Simulation summary

Crystal	Symmetry	System	Functional	Result
Ir4PtBe7	P4/mmm	wavelength: 633, thickness: 10	r²SCAN+rVV10	C*ab 7; solar absorptance αs (flat surface) 40 %; luminous transmittance T_lum at a film thickness of 10 nm 37 %; width of the energy window where the principal components of Re ε differ in sign 0.00 eV
LaNiHg2	Cmcm	-	r²SCAN	cell volume per atom 22 A^3/atom